Simulation summary

crystal; system; theory; remark; result
H3PO4-induced Ga–O cleavage of Ga(OH)2(H2O)–OSn(OH)3 in the aqueous phase (cluster representing an oxide of In, Ga, Zn or Sn, such as IGZO or ITO); 3 further explicit waters, etchant at 1 mol/L, a path on which the metal first binds the new group; LC-ωPBE-D3(BJ)/SMD//B3LYP-D4; "this method missed its lab check; rough, as its top isn't a saddle; the metal has fewer neighbors than in many solids, so may react far more easily than its film; the metal may hold too few waters; ωB97M-V's barriers on metals are below measured ones; forms with a further bridge, which can be much lower, were left out"; "Gibbs free energy of activation ΔG‡ at 25 °C for the greatest climb from the reactants or any previously reached minimum 35.5 kJ/mol; log10 of the Eyring rate constant per bond (s⁻¹) at 25 °C and 1 M etchant 6.6"
aqueous cleavage of the Si-N bond of SiF3-NHSiH3 (a cluster model of silicon nitride) by NH2OH (by its O); 3 further explicit waters, etchant at 1 mol/L, associative path; ωB97M-V/SMD//B3LYP-D4; "this method missed its lab check; another path, with a much lower barrier, may be taken instead; ωB97M-V's Si-N barriers are far below those from measured etch rates"; "Gibbs free energy of activation ΔG‡ at 25 °C for the greatest climb from the reactants or any previously reached minimum 34.3 kJ/mol; log10 of the Eyring rate constant per bond (s⁻¹) at 25 °C and 1 M etchant 6.8"
HF-assisted B–F bond hydrolysis in aqueous [B(OH)3-F]⁻; 3 further explicit waters, etchant at 1 mol/L, an alternative to the lowest path found, dissociative path; ωB97M-V/C-PCM//B3LYP-D4; this method missed its lab check; Gibbs free energy of activation ΔG‡ at 25 °C for the greatest climb from the reactants or any previously reached minimum 33.0 kJ/mol
cleavage of the Y–O bond by aqueous HF2⁻ in the YF2(H2O)-OY(OH)2(H2O) cluster model of Y2O3; 3 further explicit waters, etchant at 1 mol/L, a path on which the metal first binds the new group; r2SCAN-D4/SMD//B3LYP-D4; "this method missed its lab check; rough, as its top isn't a saddle; the metal has fewer neighbors than in many solids, so may react far more easily than its film; the metal may hold too few waters; ωB97M-V's barriers on metals are below measured ones; forms with a further bridge, which can be much lower, were left out"; "Gibbs free energy of activation ΔG‡ at 25 °C for the greatest climb from the reactants or any previously reached minimum 35.8 kJ/mol; log10 of the Eyring rate constant per bond (s⁻¹) at 25 °C and 1 M etchant 6.5"
aqueous cleavage of the Ge-Ge bond of GeH2(GeH3)-GeH3 (a cluster model of germanium) by HF with H3O⁺; 3 further explicit waters, etchant at 1 mol/L, its parts already together, direct path with no adduct; r2SCAN-D4/SMD//B3LYP-D4; "this method missed its lab check; ωB97M-V's barriers for Ge and SiGe are far above those from measured etch rates"; "Gibbs free energy of activation ΔG‡ at 25 °C for the greatest climb from the reactants or any previously reached minimum 173.5 kJ/mol; log10 of the per-bond transition state theory rate in s⁻¹ at 25 °C with 1 M preformed etchant complex -17.6"
the aqueous cleavage of the Ga-O bond of Ga(OH)2(H2O)-OZn(OH)(H2O)2 (a cluster model of an oxide of In, Ga, Zn or Sn, such as IGZO or ITO) by H2O2 (keeping its O-O bond); 3 further explicit waters, etchant at 1 mol/L, a path on which the metal first binds the new group; PBE0-D3(BJ)/SMD//B3LYP-D4; "this method missed its lab check; the metal has fewer neighbors than in many solids, so may react far more easily than its film; the metal may hold too few waters; ωB97M-V's barriers on metals are below measured ones; forms with a further bridge, which can be much lower, were left out"; "Gibbs free energy of activation ΔG‡ at 25 °C for the greatest climb from the reactants or any previously reached minimum 55.0 kJ/mol; log10 of the Eyring rate constant per bond (s⁻¹) at 25 °C and 1 M etchant 3.2"
bond-cleaving attack of F⁻ in water on the Ge–N bond of Ge(OH)3-NHGe(OH)3 (a model cluster for an oxidized Ge nitride surface); 3 further explicit waters, etchant at 1 mol/L, associative path; ωB97M-V/SMD//B3LYP-D4; this method missed its lab check; "Gibbs free energy of activation ΔG‡ at 25 °C for the greatest climb from the reactants or any previously reached minimum 51.0 kJ/mol; log10 of the Eyring rate constant per bond (s⁻¹) at 25 °C and 1 M etchant 3.9; log10 of the bimolecular Eyring rate constant per bond (L mol⁻¹ s⁻¹, 25 °C, dilute limit) 3.9"
the aqueous cleavage of the Ge-O bond of GeH(GeH3)2-OH (a cluster model of germanium) by F⁻; 3 further explicit waters, etchant at 1 mol/L, an alternative to the lowest path found, associative path; ωB97M-V/SMD//B3LYP-D4; "this method missed its lab check; rough, as a constrained structure stands in for a saddle"; Gibbs free energy of activation ΔG‡ at 25 °C for the greatest climb from the reactants or any previously reached minimum 86.6 kJ/mol
aqueous cleavage of the Zn-O bond of Zn(OH)(H2O)2-OGa(OH)2(H2O) (a cluster model of an oxide of In, Ga, Zn or Sn, such as IGZO or ITO) by acid hydrolysis with H3O⁺; 3 further explicit waters, etchant at 1 mol/L, hydrolysis; PBE0-D3(BJ)/SMD//B3LYP-D4; "this method missed its lab check; the metal has fewer neighbors than in many solids, so may react far more easily than its film; the metal may hold too few waters; ωB97M-V's barriers on metals are below measured ones; forms with a further bridge, which can be much lower, were left out"; "Gibbs free energy of activation ΔG‡ at 25 °C for the greatest climb from the reactants or any previously reached minimum 13.0 kJ/mol; log10 of the Eyring rate constant per bond (s⁻¹) at 25 °C and 1 M etchant 10.5"
the aqueous cleavage of the Si-Sn bond of SiF3-SnH3 (a cluster model of SiGeSn) by HF; 3 further explicit waters, etchant at 1 mol/L, associative path; ωB97M-V/SMD//B3LYP-D4; this method missed its lab check; "Gibbs free energy of activation ΔG‡ at 25 °C for the greatest climb from the reactants or any previously reached minimum 59.6 kJ/mol; log10 of the Eyring rate constant per bond (s⁻¹) at 25 °C and 1 M etchant 2.3; log10 of the bimolecular Eyring rate constant per bond (L mol⁻¹ s⁻¹, 25 °C, dilute limit) 2.3"
the aqueous cleavage of the Y-O bond of Y(OH)2(H2O)-OSi(OH)3 (a cluster model of a silicate of Y) by HF2⁻; 3 further explicit waters, etchant at 1 mol/L, an alternative to the lowest path found, a path on which the metal first binds the new group; LC-ωPBE-D3(BJ)/SMD//B3LYP-D4; "this method missed its lab check; the metal has fewer neighbors than in many solids, so may react far more easily than its film; the metal may hold too few waters; ωB97M-V's barriers on metals are below measured ones; forms with a further bridge, which can be much lower, were left out"; Gibbs free energy of activation ΔG‡ at 25 °C for the greatest climb from the reactants or any previously reached minimum 42.3 kJ/mol
aqueous cleavage of the Si-O bond of SiF3-OH by OH⁻; 3 further explicit waters, etchant at 1 mol/L, associative path; ωB97M-V/C-PCM//B3LYP-D4; this method missed its lab check; "Gibbs free energy of activation ΔG‡ at 25 °C for the greatest climb from the reactants or any previously reached minimum 73.0 kJ/mol; log10 of the Eyring rate constant per bond (s⁻¹) at 25 °C and 1 M etchant 0.0"